{"formula": "α-silicon nitride", "sg": "P31c", "case": "substitutional iridium impurity at the silicon site, Wyckoff position 6c, coordinated by 4 N at an average distance of 1.74 Å", "xc": "DFT-r2SCAN", "nearest-neighbor Ir-N distance (charge state -2) [Å]": 2.04, "distance of the Ir atom from the lattice site, charge -2 [Å]": 0.48, "nearest-neighbor Ir-N distance (charge state -3) [Å]": 2.00, "distance of the Ir atom from the lattice site, charge -3 [Å]": 0.62, "nearest-neighbor Ir-N distance (charge state -4) [Å]": 2.04, "distance of the Ir atom from the lattice site, charge -4 [Å]": 0.72}